Calculated properties

1. α-cristobalite SiO<sub>2</sub>(101) surface with 4.9 single silanol groups/nm², reaction O-Si(SiCl3)Cl2* + NH3 → O-SiCl2(NH2)* + SiHCl3 (co-reactant's ligand exchange; following O-H* + Si2Cl6 → O-Si(SiCl3)Cl2* + HCl; the grafted Si is bonded to one O of the surface; SiCl3 = trichlorosilyl), simulation cell of area 1.63 nm²: transition-state theory on RPBE//r2SCAN+rVV10 (remark: r2SCAN+rVV10 missed its lab check on barriers) log10 of the pseudo-first-order rate constant (s⁻¹) for reaction of a free site with the gas at 1 Torr and 100 °C -13.1, log10 of the pseudo-first-order rate constant (s⁻¹) for reaction of a free site with the gas at 1 Torr and 200 °C -10.1, log10 of the pseudo-first-order rate constant (s⁻¹) for reaction of a free site with the gas at 1 Torr and 300 °C -8.1, log10 of the pseudo-first-order rate constant (s⁻¹) for reaction of a free site with the gas at 1 Torr and 400 °C -6.7